Calculated properties

crystal, case, functional, remark, "total-energy change per pair of compensating surface charges, relative to the bare film, with H2O consumed (negative if favored) [eV]"
"freestanding (001)-oriented ZrO2 thin film 6 cation layers thick, cut from the ferroelectric orthorhombic Pca2_1 phase", "polar axis c, at +1.5% biaxial strain, with 1 × (OH⁻ added on the positive face and H⁺ added on the negative face) per 27 Å² cell", one-shot HSE06 on r²SCAN+rVV10 orbitals and geometries, "not checked against measurements; rough, as the bare film leaves this phase", -0.591